Computed values

## clean ruthenium (0001) surface, reaction [C5H14NSi]* + RuCp2 → C5H5* + [C5H14NSi]Ru(C5H5)* (RuCp2 = bis(cyclopentadienyl)ruthenium) at a full inhibitor layer of (dimethylamino)trimethylsilane (bound by SiMe3(NMe2) → SiC5H14N* + ½ H2; 1.9 per nm²), 1.57 nm² periodic slab, gas held at 10 Pa
transition-state theory on optB88-vdW//r2SCAN+rVV10 results
remark: not checked against measurements; from a constrained structure, not a true saddle; the final products' energy is unknown; with estimated vibrations
log10 of the net turnover frequency in s⁻¹ at 150 °C, neglecting competing reactions: -28.3
log10 of the net turnover frequency in s⁻¹ at 250 °C, neglecting competing reactions: -22.9
log10 of the net turnover frequency in s⁻¹ at 350 °C, neglecting competing reactions: -19.3

## bare Ru(0001) versus methylated amorphous SiO₂ (a model of SiOCH), with 2.8 Si-CH₃ and 1.4 OH per nm², initial uptake of tricarbonyl(2,3-dimethylbutadiene)ruthenium after the inhibitor aniline (100 Pa; a layer with a one-molecule gap in each cell wherever it stays), precursor pressure at the surface 10 Pa
transition-state theory on r2SCAN+rVV10 (no better than guessing on published processes) results
remark: this method missed its lab check on sticking probabilities; first steps on ideal surfaces, not a film's selectivity; one patch of a glass that a learned potential made; the limits are for a further step that takes 1 s or no time; the slab may have a lower form; this approach missed its lab check on selectivity; uptake on Ru(0001) may be too high; uptake on SiOCH is rough
lower estimate of log10 of the relative uptake rate, Ru(0001) vs. SiOCH, at T = 250 °C: 12.0
lower estimate of log10 of the relative uptake rate, Ru(0001) vs. SiOCH, at T = 350 °C: 11.1
upper limit of the log10 uptake-rate ratio Ru(0001)/SiOCH at 250 °C: 13.6
upper limit of the log10 uptake-rate ratio Ru(0001)/SiOCH at 350 °C: 13.7

## SiH3Cl adsorbed on α-quartz SiO2(0001) with 9.7 geminal silanols per nm², coverage 0.70 per nm², intact
rev-vdW-DF2//r2SCAN+rVV10 results
remark: the same calculation in r2SCAN+rVV10 missed its lab check
adsorption energy E_ads (negative = exothermic): -0.25 eV

## InGaZnO₄ (amorphous, low density, 4.75 g/cm³), In atom (neighbours O at 2.12, 2.15, 2.19 and 2.21 Å; H at 1.80 Å; nearest metal Ga at 3.31 Å; 1.8 Å from the defect) at an O vacancy holding one H (charge +1; as H on metal; the missing O was bonded to 1 In and 2 Ga; nearest metals In at 2.0 Å, Ga at 2.7 Å, Ga at 2.9 Å, Zn at 3.2 Å and Zn at 3.3 Å)
HSE06 on r2SCAN geometries results
remark: such values missed their lab check, which had only other elements; a learned potential made the glass; includes a lasting rearrangement of the glass
¹¹⁵In NQCC (C_Q): 302 MHz
η (EFG): 0.84

## bare, unpassivated (110) RuAl, surface Ru atom (bonded to 6 Al and 4 Ru, and to N of the adsorbate; 0.2 Å above the adsorbate-free surface's top heavy atom) beside reacted N2O (split into N2 (on Ru) and O (on Al and Ru)), coverage = 1.00/nm2
r2SCAN ΔSCF on r2SCAN+rVV10 geometries results
remark: its lab check passed, but had no case like this; its calibration, in a metal, may not carry over; other products may be lower
Ru 3d5/2 core-electron binding energy (CEBE) from E_F on a scale anchored to one measured line: 279.13 eV

## solid Cd2(S2CNEt2)4, molecular solid crystallizing in P21/c, primitive cell containing 2 formula units
PBE0-D4//rev-vdW-DF2 results
remark: the same calculation in rev-vdW-DF2 missed its lab check on differences between like compounds; melting and decomposition are ignored; this method overstates metal-organics' vapor pressures, on average over tenfold
log10 of the vapor pressure in Pa at 25 °C: -8.6
log10 of the vapor pressure in Pa at 200 °C: 1.3
log10 of the vapor pressure in Pa at 250 °C: 2.9
log10 of the vapor pressure in Pa at 300 °C: 4.2
T_sub(P_vap = 1 Torr): 497 K

## Br-covered Ge(100) at 3.1 Br atoms/nm², starting from the clean p(2×2) buckled-dimer surface, reaction Br(g) → Br(surface), 1.28 nm² surface cell
HSE06//r2SCAN+rVV10 results
remark: r2SCAN+rVV10 missed its lab check on metals
average reaction energy from zero to this coverage: -2.96 eV

## gas-phase dissociative ionization e⁻ + ZnEtF → ZnF⁺ + C2H5 + 2 e⁻
PBE0-D3(BJ)//ωB97X-D3(BJ) results
remark: not checked against measurements
E_th (thermochemical, 0 K): 12.38 eV